Compound, Space group, System, Method, Remark, Result
Ge5 Se1 Sn1 Te5, "Cm, #8", "+3% uniaxial strain along [001], other dimensions held", DFT (PBEsol), -, strain-induced change in total energy 6.310 meV/atom; longitudinal stress in uniaxial tension (+) or compression (−) 2.553 GPa
BaLa2O2, I4/mmm, +2% biaxial strain in the (110) plane, DFT (r2SCAN), -, strain-induced change in total energy 4.955 meV/atom; average of the two in-plane principal stresses (tension taken as positive) 1.207 GPa
Se1 Sn1 Te1, "C2/m, #12", +1% biaxial strain in the (100) plane, DFT (PBEsol), -, strain-induced change in total energy 0.507 meV/atom; average of the two in-plane principal stresses (tension taken as positive) 0.361 GPa
Co3 Mn3 Ni2, "Immm, #71", +2% biaxial strain in the (100) plane, PET-OMat-S (machine-learned potential), -, strain-induced change in total energy 4.057 meV/atom; average of the two in-plane principal stresses (tension taken as positive) 2.925 GPa
In3 O6 Sc1, "R-3, #148", +1.8% shear strain between [11-20] and [0001], PET-OMat-S (machine-learned potential), -, strain-induced change in total energy 0.837 meV/atom; σ_shear 1.101 GPa
δ′-dititanium nitride, "I41/amd, #141", "+2.4% uniaxial strain along [001], other dimensions held", GFN1-xTB (tight binding), -, strain-induced change in total energy 6.198 meV/atom; longitudinal stress in uniaxial tension (+) or compression (−) 5.551 GPa
purple gold (AuAl2), -, "+2% uniaxial strain along [110], other dimensions held", EAM (force field), -, strain-induced change in total energy 0.674 meV/atom; longitudinal stress in uniaxial tension (+) or compression (−) 0.591 GPa
Cd5SeTe4, I-4, +2.25% shear strain between [110] and [001], bond-order (force field), -, strain-induced change in total energy 1.107 meV/atom; σ_shear 0.457 GPa
Mo3 N4 Ti1, "P2/m, #10", +1.5% biaxial strain in the (001) plane, PET-MAD-S 1.6 (machine-learned potential), -, strain-induced change in total energy 5.781 meV/atom; average of the two in-plane principal stresses (tension taken as positive) 6.209 GPa
Mn2 Ni3, "R-3m, #166", -3.6% biaxial strain in the (10-10) plane, MEAM (force field), -, strain-induced change in total energy 27.07 meV/atom; average of the two in-plane principal stresses (tension taken as positive) -10.97 GPa
hexagonal germanium oxide, -, "-3% uniaxial strain along [0001], other dimensions held", rigid-ion Morse (force field), -, strain-induced change in total energy 1.869 meV/atom; longitudinal stress in uniaxial tension (+) or compression (−) -1.207 GPa
Pd6 Sb1 Y1, "P4/mmm, #123", +2.4% uniaxial strain along [001], PET-MAD-S 1.6 (machine-learned potential), -, strain-induced change in total energy 3.651 meV/atom; longitudinal stress in uniaxial tension (+) or compression (−) 2.947 GPa
C6 Hf1 Si2 Ti3, "P3m1, #156", +0.8% uniaxial strain along [11-20], DFT (PBEsol), -, strain-induced change in total energy 0.466 meV/atom; longitudinal stress in uniaxial tension (+) or compression (−) 1.728 GPa
N2 Nb1 Ti1, "P4/mmm, #123", +1.6% biaxial strain in the (001) plane, mBEEF, doubtful, strain-induced change in total energy 9.961 meV/atom
In1 Ru4 Zr5, "P4/mmm, #123", "+2.4% uniaxial strain along [100], other dimensions held", DFT (PBEsol), -, strain-induced change in total energy 9.625 meV/atom; longitudinal stress in uniaxial tension (+) or compression (−) 6.911 GPa
A15 V3Ge, -, +3.6% shear strain between [110] and [001], MACE-MPA-0 (machine-learned potential), -, strain-induced change in total energy 3.285 meV/atom; σ_shear 2.254 GPa
hexalithium uranate (Li6UO6), "R-3m, #166", +2% uniaxial strain along [1-100], MACE-MPA-0 (machine-learned potential), -, strain-induced change in total energy 1.712 meV/atom; longitudinal stress in uniaxial tension (+) or compression (−) 2.339 GPa
Au5 Mn1, "Pmmn, #59", -2.4% biaxial strain in the (100) plane, DFT (PBEsol), doubtful, strain-induced change in total energy 4.348 meV/atom
Cu3 Ni2, "Immm, #71", "+2% biaxial strain in the (100) plane, other dimensions held", MACE-MPA-0 (machine-learned potential), -, strain-induced change in total energy 9.757 meV/atom; average of the two in-plane principal stresses (tension taken as positive) 6.457 GPa
LaPtSbO6, P312, -1.6% biaxial strain in the (10-10) plane, DFT (PBEsol), -, strain-induced change in total energy 4.222 meV/atom; average of the two in-plane principal stresses (tension taken as positive) -3.029 GPa
O10 Sn3 Sr4, "I4/mmm, #139", +1.6% biaxial strain in the (100) plane, MACE-MPA-0 (machine-learned potential), -, strain-induced change in total energy 6.250 meV/atom; average of the two in-plane principal stresses (tension taken as positive) 4.172 GPa
brookite (titania), -, +1.12% shear strain between [001] and [010], DFT (PBEsol), -, strain-induced change in total energy 0.358 meV/atom; σ_shear 0.971 GPa
Al6 As7 B1, "R3m, #160", "+2.25% biaxial strain in the (0001) plane, other dimensions held", PET-OMat-S (machine-learned potential), -, strain-induced change in total energy 11.41 meV/atom; average of the two in-plane principal stresses (tension taken as positive) 3.464 GPa
Fe5 Ni1 Pt4, "P4/mmm, #123", "+1.5% uniaxial strain along [001], other dimensions held", DFT (r2SCAN), doubtful, strain-induced change in total energy 2.792 meV/atom
La2NiSb, Pnma, "+2% uniaxial strain along [001], other dimensions held", PET-OMat-S (machine-learned potential), -, strain-induced change in total energy 2.091 meV/atom; longitudinal stress in uniaxial tension (+) or compression (−) 1.180 GPa
Ag1 Ba1 Ga1 Mg1, "R3m, #160", "+3.6% uniaxial strain along [0001], other dimensions held", DFT (PBEsol), doubtful, strain-induced change in total energy 5.290 meV/atom
magnesium germanium nitride (MgGeN2), "R-3m, #166", +1% uniaxial strain along [1-100], DFT-LDA, -, strain-induced change in total energy 1.150 meV/atom; longitudinal stress in uniaxial tension (+) or compression (−) 4.061 GPa
Co1 Ir1 Mg1 Sn1, "F-43m, #216", +1.5% biaxial strain in the (110) plane, MACE-MPA-0 (machine-learned potential), -, strain-induced change in total energy 5.155 meV/atom; average of the two in-plane principal stresses (tension taken as positive) 3.427 GPa
Ni4 Pd1 Pt1 Ru2, "Pmm2, #25", -1% biaxial strain in the (010) plane, PET-OMAD-S (machine-learned potential), -, strain-induced change in total energy 2.605 meV/atom; average of the two in-plane principal stresses (tension taken as positive) -3.428 GPa
MgCdSe2, Amm2, +1% biaxial strain in the (100) plane, PET-OMat-S (machine-learned potential), -, strain-induced change in total energy 0.639 meV/atom; average of the two in-plane principal stresses (tension taken as positive) 0.336 GPa
Ba1 La2 O4, "Cmcm, #63", "+1.5% uniaxial strain along [100], other dimensions held", DFT (PBEsol), -, strain-induced change in total energy 2.080 meV/atom; longitudinal stress in uniaxial tension (+) or compression (−) 2.729 GPa
Hg4 Se2 Te5 Zn3, "R3m, #160", +4.5% shear strain between [1-100] and [0001], DFT (PBEsol), -, strain-induced change in total energy 2.984 meV/atom; σ_shear 0.707 GPa